* intermetallic V<sub>4</sub>RhAu<sub>3</sub> [I4/mmm]: PBEsol density 12.97 g/cm³, mean distance to the nearest neighbour 2.693 Å, lattice constant a 5.387 Å, lattice constant c 7.921 Å, mean distance from the V site to its 12 nearest neighbours 2.729 Å
* Ti<sub>2</sub>ZrS<sub>3</sub>Se<sub>3</sub> [P3m1]: r²SCAN+D3(BJ) density 4.418 g/cm³, mean distance to the nearest neighbour 2.524 Å, lattice constant a 3.564 Å, lattice constant c 17.77 Å, mean distance from the Ti site to its 6 nearest neighbours 2.528 Å
* Mg<sub>2</sub>SrAsP [P3m1], superlattice period 3 + 3: r2SCAN density 3.340 g/cm³, mean distance to the nearest neighbour 2.738 Å, lattice constant a 4.353 Å, lattice constant c 22.01 Å, mean distance from As to its 4 nearest neighbours 2.661 Å, mean distance from P to its 4 nearest neighbours 2.623 Å
* intermetallic TiCu<sub>2</sub> [P4/nmm]: r2SCAN density 7.293 g/cm³, mean distance to the nearest neighbour 2.545 Å, lattice constant a 3.047 Å, lattice constant c 8.579 Å, mean distance from the Cu site to its 12 nearest neighbours 2.654 Å
* magnesium zinc cadmium telluride MgZn<sub>5</sub>CdTe<sub>7</sub> [Cm]: HSE06 density 5.275 g/cm³, mean distance to the nearest neighbour 2.681 Å, lattice constant a 31.68 Å, lattice constant b 4.411 Å, lattice constant c 6.234 Å, β of the conventional cell 101.3 °
* francium cesium rubidium hydride Fr<sub>2</sub>Cs<sub>3</sub>RbH<sub>6</sub> [Cm]: r2SCAN density 4.027 g/cm³, mean distance to the nearest neighbour 3.136 Å, lattice constant a 23.35 Å, lattice constant b 4.495 Å, lattice constant c 7.802 Å, β of the conventional cell 109.4 °
* intermetallic LaAgMgGa<sub>4</sub> [P4/mmm]: r2SCAN density 6.134 g/cm³, mean distance to the nearest neighbour 2.816 Å, lattice constant a 4.630 Å, lattice constant c 6.946 Å, mean distance from the Ga site to its 11 nearest neighbours 3.066 Å
* intermetallic CuAuAgIn [P4<sub>2</sub>/mmc]: r2SCAN density 11.86 g/cm³, mean distance to the nearest neighbour 2.836 Å, lattice constant a 4.011 Å, lattice constant c 8.409 Å, mean distance from the Cu site to its 12 nearest neighbours 2.883 Å
* LaPdIn2Si [Imm2]: r2SCAN density 7.522 g/cm³, mean distance to the nearest neighbour 2.739 Å, lattice constant a 4.296 Å, lattice constant b 4.450 Å, lattice constant c 11.62 Å, mean distance from the In site to its first shell of neighbours 2.745 Å
* Hg<sub>2</sub>Cd<sub>2</sub>S<sub>3</sub>Se [Pmm2]: r2SCAN density 6.266 g/cm³, mean distance to the nearest neighbour 2.567 Å, lattice constant a 4.227 Å, lattice constant b 4.228 Å, lattice constant c 11.88 Å, mean distance from the Hg site to its 4 nearest neighbours 2.595 Å
* magnesium mercury zinc sulfide MgHg<sub>2</sub>Zn<sub>2</sub>S<sub>5</sub> [Imm2]: HSE06 density 5.222 g/cm³, mean distance to the nearest neighbour 2.439 Å, lattice constant a 3.993 Å, lattice constant b 3.997 Å, lattice constant c 28.55 Å, mean distance from the S site to its 4 nearest neighbours 2.457 Å
* Sc2TiGeN [P4/mmm]: r2SCAN density 4.794 g/cm³, mean distance to the nearest neighbour 2.281 Å, lattice constant a 4.388 Å, lattice constant c 4.037 Å, mean distance from the Ge site to its 12 nearest neighbours 3.022 Å
* SnRb<sub>2</sub>Cl<sub>2</sub>Br<sub>4</sub> [C2/m]: r2SCAN density 3.805 g/cm³, mean distance to the nearest neighbour 2.752 Å, lattice constant a 12.85 Å, lattice constant b 7.527 Å, lattice constant c 7.618 Å, β of the conventional cell 126.3 °
* Ca<sub>9</sub>Te<sub>2</sub>Se [C2/m]: r2SCAN density 2.474 g/cm³, mean distance to the nearest neighbour 3.256 Å, lattice constant a 7.231 Å, lattice constant b 12.52 Å, lattice constant c 10.58 Å, β of the conventional cell 103.2 °
* zirconium molybdenum nitride ZrMoN<sub>2</sub> [P312]: r2SCAN density 8.053 g/cm³, mean distance to the nearest neighbour 2.222 Å, lattice constant a 5.146 Å, lattice constant c 5.804 Å, mean distance from the Zr site to its 6 nearest neighbours 2.273 Å
* cadmium manganese sulfide CdMnS<sub>2</sub> [Pmm2]: HSE06 (remark: not the ground state) density 3.992 g/cm³, mean distance to the nearest neighbour 2.485 Å, lattice constant a 4.091 Å, lattice constant b 4.091 Å, lattice constant c 17.25 Å, mean distance from the S site to its 4 nearest neighbours 2.501 Å